single Ge-for-Rh substitution in the uppermost atomic plane of Rh(111) by r2SCAN+rVV10 on rescaled rev-vdW-DF2 geometries (remark: the same calculation in rev-vdW-DF2 missed its lab check on pure metals; the slab may have a lower magnetic state) -> substitution energy E_sub (Ge on the Rh site, elemental solid reference states) -1.72 eV, solute segregation energy (zero at the corresponding site 4.3 Å deep, negative where this site is more stable) -1.06 eV
bare α-Al2O3(0001), C atom (bonded to 3 H and Si; one of 3 alike) of intact adsorbed SiMe3Cl, coverage 0.73 per nm² by r2SCAN on r2SCAN+rVV10 geometries (remark: at best metastable, as a reacted form is lower) -> Q_Bader of C (ground state) -0.85 e, C Bader charge (core-hole state, incl. hole charge) -1.46 e, change in adsorbate Bader electron population from the ground state to the core-hole state (overestimates electron transfer) 0.06, difference between the highest and lowest initial-state C 1s shifts of like atoms 0.43 eV
the sublimation Ga2(C6H9F3NO)2(Me)4(s) → Ga2(C6H9F3NO)2(Me)4(g) (C6H9F3NO has SMILES CC(C)(C)N=C([O-])C(F)(F)F), molecular crystal, space group P21/c, 2 formula units per primitive cell, hypothetical packing copied from the Al analogue, an ordered model of a disordered crystal by rev-vdW-DF2 (remark: this method missed its lab check on differences between like compounds; this functional's sublimation energies depend on the pseudopotentials) -> magnitude of the static lattice energy (vibrations neglected) 123.6 kJ mol⁻¹, ΔH_subl at 298 K (est., static energy less 2RT) 118.7 kJ mol⁻¹, rigid-molecule static sublimation energy (in-crystal molecular geometry) 130.6 kJ mol⁻¹, molecular relaxation energy (gas-phase minimum minus isolated molecule at its crystal geometry) -7.0 kJ mol⁻¹
isolated Zn⁰–Kr⁰ atom pair, lowest electronic state found, head-on collision, by centre-of-mass energy by scalar-relativistic LDA (remark: not checked against measurements) -> internuclear separation at closest approach for E = 1 eV 2.286 Å, internuclear separation at closest approach for E = 3 eV 1.955 Å, internuclear separation at closest approach for E = 10 eV 1.613 Å, internuclear separation at closest approach for E = 30 eV 1.328 Å, internuclear separation at closest approach for E = 100 eV 1.037 Å, internuclear separation at closest approach for E = 300 eV 0.809 Å
gas-phase unimolecular decomposition of the WF3(NH2) cation to the WF3 cation and neutral NH2 by ωB97M-V//ωB97X-D3(BJ) (remark: not checked against measurements; a ground state's spin is unsure; spin-contaminated) -> dissociation energy at 0 K 4.36 eV
otherwise H-passivated Si(001)-2×1 surface, reaction SnH3* → SnH* + H2(g) (elimination from an adsorbed fragment; the group's H leaves with one of its own H atoms) at the two atoms of one dimer (Si-SnH3 and Si-H), 2.36 nm² cell by HSE06-D3(BJ)//r2SCAN+rVV10 (remark: not checked against measurements; a higher saddle may lie on the way; a lower path may exist; the surface rearranged as it relaxed) -> activation energy Ea 1.42 eV, reverse activation barrier measured from the adsorbed final state 0.82 eV
wurtzite GaN alloyed with Mg and Nb at 25% and 12.5% of the cation sites, respectively, stress-free, one quasi-random Ga30Mg12Nb6N48 cell, uniform polarization reversal through the layered hexagonal structure by LDA (remark: not checked against measurements) -> ΔEsw (switching barrier) 189.5 meV per formula unit, ΔE between final and initial polarization states, E_final − E_initial, with dopants kept on their original sites 1.0 meV per formula unit, Ps along c (ΔP/2) 127.0 μC cm⁻²
a parallel bilayer of SnS2 on GaSe sliding from AbbA BcA to AbbA CaB stacking, sites lettered from the bottom, anions in capitals, strained to a common lattice by LDA (remark: not checked against measurements) -> peak interlayer shear stress (out of AbbA BcA stacking) 414 MPa
dissociative electron attachment to gas-phase BiOF yielding O⁻ and BiF by CCSD(T)//ωB97X-D3(BJ) (remark: not checked against measurements) -> thermodynamic threshold energy at 0 K 2.31 eV
BiPd (P63/mmc, No. 194) by PBEsol (remark: not checked against measurements) -> electron-phonon coupling constant λ 0.470, λtr along the a axis 0.468, λtr,c 0.491, ωln (log-averaged phonon frequency) 8.08 meV
In-Ga-Zn oxide (amorphous, 3:2:1 metal atomic ratio), Ga atom (bonded to 5 O; 2.50 Å from the defect) at an O vacancy holding two H (charge +2; as one H on metal and a hydroxyl; the missing O was bonded to 2 In and 1 Zn; nearest metals In at 1.9 Å, Zn at 2.3 Å, In at 2.6 Å, Ga at 2.9 Å and Ga at 3.3 Å) by r²SCAN (remark: not checked against measurements; a learned potential made the glass; without the cell's charged background, about 0.2 eV higher per unit of positive charge; with the core hole its sign may differ) -> Ga 1s BE shift (initial state only) vs. mean Ga BE of the defect-free film 0.47 eV, Ga 1s binding energy shift in the initial-state approximation, relative to the same atom without the defect 0.62 eV
Ag substituting for Hf in amorphous Hf41Si11N48, mean over sites by r²SCAN (remark: not checked against measurements; a learned potential made the glass) -> E_sub with μ_Ag and μ_Hf set to the bulk elements 3.59 eV
IrAl3 (P63/mmc, No. 194), r2SCAN structure by LAK -> mean Fermi velocity vF 6.65 ×10⁵ m/s
4H-SiC (P63mc) with a substitutional P concentration of 3.0×10²¹/cm³ (6.25% of C lattice sites), periodic array of neutral dopants, site beside 4 Si (hexagonal), at the undoped r2SCAN lattice, site symmetry 3m, no spin-orbit coupling by r²SCAN (remark: not checked against measurements; another form is close in energy, and other methods may prefer it; its carriers are neither clearly free nor bound; the conduction band edge is ill-defined) -> shift with doping of the lowest-lying state of the split conduction band minimum (CBM) -1.326 eV, spectral weight of the lowest level of the split conduction band edge 17 %, ΔE of the second-lowest split CBM level (doped minus undoped) -0.150 eV, spectral weight of the second-lowest sublevel of the split CBM 14 %, doping-induced shift of the third-lowest CBM sublevel -0.057 eV, spectral weight of the third-lowest level into which the conduction band edge splits 48 %
gaseous BMe2(OH), name: hydroxydimethylborane by ωB97M-V//ωB97X-D3(BJ) (remark: not checked against measurements) -> vertical ionisation energy (VIE) 10.83 eV, adiabatic ionisation energy 9.89 eV
monoclinic zirconia, V_Zr–V_O complex, in its lowest form at each charge by DD-r2SCAN (remark: its two charges lie on unlike sites or axes; not checked against measurements) -> (2-/3-) charge transition level above the VBM 5.32 eV, dε(-2/-3)/dP, referenced to the VBM 27 meV/GPa, ∂(E_CBM − ε(-2/-3))/∂P -26 meV/GPa
cobalt disilicide (Fm-3m, No. 225) by PBEsol on r2SCAN geometries -> formation energy from the elements -0.58 eV atom⁻¹; vs observed: formation enthalpy -24.6 kcal/mol (298 K)
rock salt ZnO with Be on 16.7% of the cation sites, stress-free, one quasi-random Zn40Be8O48 cell by LDA (remark: the same calculation in r2SCAN+rVV10 missed its lab check) -> ΔE relative to wurtzite 312.3 meV per formula unit
CaF2(111) surface, reaction Ca* + F* + CH3COOH(g) → Ca(CH3COO)* + HF(g) at a top Ca atom (originally bonded to 7 F), 1.52 nm² cell by ωB97M-V//r2SCAN+rVV10 (remark: not checked against measurements) -> ΔE of ligand uptake 0.12 eV
amorphous Si40O40N18C10H14 cell representing SiOCN with 11 at.% H, reaction Si-O + HF → Si-F + H-O of one molecule with one Si-O bond, at one 1.63 Å bond picked as typical, with the attacked Si bonded to 2 O, 1 N and 1 C, and the leaving O to 2 Si at an angle of 126° to the bond by PBE0-D3(BJ) on r2SCAN+rVV10 geometries (remark: the glass is a bond-switching model; the attacked bond doesn't fully break) -> calculated Γ-point band gap of the cell at the transition state 6.51 eV, calculated Γ-point electronic gap of the cell in the reaction's final state 6.31 eV
substitutional N on a threefold-coordinated Si site with three Si neighbors near the HfO2/Si(001) interface, 0.7 Å into the Si from interface 2, the lower (001) face of Si against HfO2 by HISS (remark: one site in one model; not checked against measurements) -> passivation reaction energy (negative if exothermic) exchanging atoms with N2 molecules and Si (Fermi level at mid-gap of Si) -0.60 eV
clean Ru(0001), band of the C-C stretch of CH bonded to two C and Ru (mixed with the bend of CH bonded to two C and Ru; the 3rd highest in wavenumber of 4 such; one mode per cell) at the reacting site after the step aniline → NHPh* + H* (aniline dissociates at a bond to H), 1.0 nm² cell by PBEsol (remark: such values missed their lab check in r2SCAN+rVV10; the product may have lower forms) -> harmonic frequency ω 958 cm^-1
In in place of one Ni atom in the top plane of the Ni-terminated δ-Ni2Si(100) surface, axes b < a < c, In relaxes off the site by BEEF-vdW on rescaled rev-vdW-DF2 geometries (remark: the same calculation in rev-vdW-DF2 missed its lab check on pure metals; the clean slab may be magnetic) -> In-for-Ni substitutional energy with μ(In) = E(InH3, gas) − (3/2)E(H2, gas) and μ(Ni) = E(FM bulk Ni) per atom -2.29 eV
slab model of the orthorhombic Pca21 HfO2 (101) surface (free-standing, 12 cation layers), polar axis c, with 3 H2O taken up on each face and 1 × (H⁺ taken off on the positive face and H⁺ added on the negative face) per 36 Å² cell by r2SCAN on r2SCAN+rVV10 geometries (remark: not checked against measurements; some molecules are loosely bound and turn easily; sensitive to the arrangement of H) -> electron potential energy in vacuum outside the positive polar surface minus that outside the negative one 1.18 eV